First-principles data

formula	space group	functional	R(450 nm) [%]	R(550 nm) [%]	R(633 nm) [%]	R(650 nm) [%]
La2PtCu3Ge4	P-4m2	r²SCAN	49	52	49	49
Y2CuZn4Al3	P-4m2	r²SCAN	49	50	51	50
Ti6ON2	P-31m	r²SCAN	46	51	52	52
Zr2NiAl3	P6_3/mmc	r²SCAN	49	52	53	53
BaMg6Ag2	P4/mmm	r²SCAN	81	78	77	78
Pt2AuZn5	I4/mmm	r²SCAN	47	76	81	82
Zr4BN2	Cmcm	r²SCAN	45	46	51	52
Hf2WSi2	P4/mbm	r²SCAN	48	49	51	52
SrPdGa3	Cmcm	r²SCAN	49	61	64	63
Hf2V3Rh	R-3m	r²SCAN	56	64	67	68
Zr5NbRu6	Immm	r²SCAN	52	51	54	54
ScMgNb	P4/nmm	r²SCAN	55	59	64	64
BaY4Al5	P4/mmm	r²SCAN	57	59	60	60
Hf6NiSn2	P-62m	r²SCAN	45	50	53	54
MgZn6Ga6	Immm	r²SCAN	86	86	86	86
Sc5RuIn2	Pbam	r²SCAN	48	49	51	53
BaIn4Ga	Cmcm	r²SCAN	69	70	72	72
PdPtAg4	Pmmm	r²SCAN	51	60	61	61
TiRhIr	P6_3/mmc	r²SCAN	61	60	59	59
Ag5As	Amm2	r²SCAN	64	72	73	72
Mg2Cu3P	P6_3/mmc	r²SCAN	53	54	50	50
AgBiVO5	C2/c	r²SCAN	19	16	14	15
Hf2Ta3Ru	P6_3/mmc	r²SCAN	52	62	64	64
WPd2Pt3	P2/m	r²SCAN	67	68	68	68